With HSE, we obtain for interstitial C in monoclinic HfO2 [P21/c] (net spin 0 μB at charge 0 and 1 μB at charge -1, in a metastable form at charge 0) (remark: one charge is never the lowest (negative U)) a (0/−) acceptor level above the valence band of 3.75 eV and a (0/−) acceptor level below the conduction band of 1.97 eV.
Calculations on Sb on the Si site in α-quartz O$_2$Si (net magnetization 0 μB (q = +1), 1 μB (q = 0)) with r²SCAN (remark: this method missed its lab check) yield a (+/0) donor level above the valence band of 2.67 eV and a (+/0) donor level below the conduction band of 3.93 eV.
Calculations on an interstitial Cr atom in 3C-CSi with r2SCAN with HSE06 band edges (remark: a lower state may be missing; less sure for a partly filled d or f shell) yield a (2+/+) double donor level above the valence band of 0.86 eV and a (2+/+) double donor level below the conduction band of 1.37 eV.
Calculations on La on the Mo site in rhombohedral MoS$_2$ with HSE (remark: may be too deep; less sure for a partly filled d or f shell; a charge may not be stable; not checked against measurements) yield a (2−/3−) triple acceptor level above the valence band of 1.07 eV and a (2−/3−) triple acceptor level below the conduction band of 0.27 eV.
Calculations on Cr on the Si site in β-N$_4$Si$_3$ (lowest formation energy configuration for each q) with r²SCAN (remark: not checked against measurements) yield a (0/−) acceptor level above the valence band of 2.28 eV, a rate of change with pressure of E$_T$ − E$_V$ for the (0/-1) level of 17 meV/GPa and a pressure coefficient of E$_C$ − ε(0/-1) of -3 meV/GPa.
Calculations on C on O's site next to a vacancy of O in monoclinic ZrO2 [P21/c] (in its lowest form at each charge) with HSE (remark: not checked against measurements) yield a (0/−) acceptor level above the valence band of 4.40 eV, a rate of change with pressure of E$_T$ − E$_V$ for the (0/-1) level of 2 meV/GPa and a pressure coefficient of E$_C$ − ε(0/-1) of -6 meV/GPa.
With HSE, we obtain for Hf on the In site complexed with an O vacancy in GaInO$_4$Zn [P2/m, no. 10] (cation-ordered cell, In site with 6 O neighbours (mean In–O 2.19 Å), O site with 1 Ga + 3 In neighbours (mean 2.15 Å), total moment 1 μB at q = +2 and 0 μB at q = +1, metastable configuration at q = +1) (remark: one charge is never the lowest (negative U); the pair isn't bound at some charges) a (2+/+) double donor level above the valence band of 2.57 eV and a (2+/+) double donor level below the conduction band of 0.45 eV.
Calculations on an interstitial W atom in zinc-blende CdS with r2SCAN with HSE06 band edges (remark: a lower state may be missing; spin-orbit coupling matters here, and is left out; less sure for a partly filled d or f shell) yield a (2+/+) double donor level above the valence band of 1.68 eV and a (2+/+) double donor level below the conduction band of 0.43 eV.
With HSE, we obtain for Al on the Si site in sinoite (N$_2$OSi$_2$) (net magnetization 1 μB (q = 0), 0 μB (q = -1)) a (0/−) acceptor level above the valence band of 0.76 eV and a (0/−) acceptor level below the conduction band of 5.83 eV.
Calculations on Se on Si's site next to Se on Si's site in diamond cubic Si [Fd-3m] (net spin 0 μB at charge +2 and 1 μB at charge +1) with r²SCAN (remark: this method missed its lab check) yield a (2+/+) double donor level above the valence band of 0.41 eV and a (2+/+) double donor level below the conduction band of 0.37 eV.
Calculations on Pd on the W site in 2H-S$_2$W with r2SCAN+rVV10 with HSE06 band edges (remark: less sure for a partly filled d or f shell) yield a (0/−) acceptor level above the valence band of 0.73 eV and a (0/−) acceptor level below the conduction band of 0.85 eV.
With HSE, we obtain for C on B's site next to interstitial H in BN [F-43m] (in its lowest form at each charge) (remark: not checked against measurements) a (0/2−) transition level above the valence band of 5.64 eV, a rate of change with pressure of E$_T$ − E$_V$ for the (0/-2) level of 18 meV/GPa and a pressure coefficient of E$_C$ − ε(0/-2) of -15 meV/GPa.